First-principles data

| crystal | symmetry | theory | calculated minimum vertical band gap [eV] |
|---|---|---|---|
| Pb3SnSeTe2S | Pmm2, No. 25 | HSE06 | 0.482 |
| CsLaCdTe3 | Cmcm, No. 63 | B3LYP | 2.859 |